indium(III) phosphide (InP) [No. 216], interstitial Li at the full screw dislocation core, Burgers vector 1/2⟨110⟩, line along ⟨110⟩, core structure: glide set, reconstructed with a double period, one defect per 16.7 Å of line by HSE06 on r2SCAN geometries (remark: not checked against measurements) => thermodynamically stable defect charge state at the core, midgap Fermi level 1 e, thermodynamically stable defect charge state in bulk, midgap Fermi level 1 e, (+1/-1) transition level above the bulk valence band maximum for the defect at the dislocation core 1.05 eV
La atom dissolved interstitially in amorphous Y<sub>2</sub>Si<sub>2</sub>O<sub>7</sub>, Fermi level at the middle of the band gap by r2SCAN+rVV10 on r2SCAN geometries (remark: not checked against measurements; a learned potential made the glass) => preferred charge state 3 e
single W atom inserted into an amorphous SiCN:H network with 21 at.% H, Fermi level at the middle of the band gap by r2SCAN+rVV10 on r2SCAN geometries (remark: not checked against measurements; the glass is a bond-switching model; no lower charge was tried; the guest binds to a flaw of the glass in some cells) => preferred charge state 0.00 e
silicon carbide (SiC) [No. 186], substitutional P on the Si site at the Si-core 90° Shockley partial in the basal plane, 4H polytype, Burgers vector 1/3⟨1-100⟩, line along ⟨11-20⟩, glide plane (0001), core structure: glide set, with the single-period reconstruction, one defect per 12.3 Å of line by HSE06 on r2SCAN geometries (remark: not checked against measurements) => thermodynamically stable defect charge state at the core, midgap Fermi level 1 e, thermodynamically stable defect charge state in bulk, midgap Fermi level 1 e, (+1/0) transition level above the bulk valence band maximum for the defect at the dislocation core 1.87 eV, (0/-1) transition level above the bulk valence band maximum for the defect at the dislocation core 2.06 eV
silicon (Si) [No. 227], Au_i at the undissociated 60° dislocation core, Burgers vector 1/2⟨110⟩, line along ⟨110⟩, glide plane (111), core structure: glide set, with a 5/7 ring and its core atoms paired along the line, one defect per 15.4 Å of line by HSE06 on r2SCAN geometries (remark: not checked against measurements) => thermodynamically stable defect charge state at the core, midgap Fermi level 1 e, thermodynamically stable defect charge state in bulk, midgap Fermi level 1 e, (+1/-1) transition level above the bulk valence band maximum for the defect at the dislocation core 0.60 eV, ε(+1/-1) − E<sub>VBM</sub> in the bulk 0.95 eV
germanium (Ge) [No. 227], Ge-site Ag impurity at the 30-degree Shockley partial dislocation, Burgers vector 1/6⟨112⟩, line along ⟨110⟩, glide plane (111), core structure: glide set, with its core atoms paired along the line, one defect per 16.1 Å of line by HSE06 on r2SCAN geometries (remark: not checked against measurements; an electronic state is unsure) => thermodynamically stable defect charge state at the core, midgap Fermi level -1 e, thermodynamically stable defect charge state in bulk, midgap Fermi level -1 e, ε(+1/0) − E<sub>VBM</sub> in the bulk 0.10 eV, ε(0/-1) − E<sub>VBM</sub> in the bulk 0.21 eV, ε(-1/-2) − E<sub>VBM</sub> in the bulk 0.53 eV, ε(-2/-3) − E<sub>VBM</sub> in the bulk 0.71 eV